DFT results

| formula | system | functional | remark | ⁹¹Zr nuclear quadrupole coupling constant (NQCC) [MHz] | electric field gradient asymmetry parameter |
|---|---|---|---|---|---|
| m-zirconia | Tc at the Zr position, charge +2, spin 1/2, about C1 symmetry, nucleus: Zr with 7 O at 2.04 to 2.27 Å, 3.44 Å from the atom with the most spin | HSE06 | not checked against measurements | -32.4 | 0.63 |